First-principles data

[DFT-r2SCAN] Pd4Bi (space group Imma): ΔH_f = -0.13 eV/atom
[DFT-r2SCAN] PtNi2Sc5 (space group I4/mcm): ΔH_f = -0.61 eV/atom
[r²SCAN+U+rVV10] MnBi2Cl8 (space group C2/m): ΔH_f = -1.26 eV/atom
[DFT-r2SCAN] RbY(SO4)2 (space group P-3): ΔH_f = -2.26 eV/atom
[r²SCAN+rVV10] ScCmCl6 (space group C2): ΔH_f = -2.51 eV/atom
[DFT-r2SCAN] PtPdMg (space group Pnma): ΔH_f = -0.60 eV/atom
[DFT-r2SCAN] InZr4PN2 (space group P-6m2): ΔH_f = -1.44 eV/atom
[r²SCAN+U] CoCaNaF6 (space group C2): ΔH_f = -3.06 eV/atom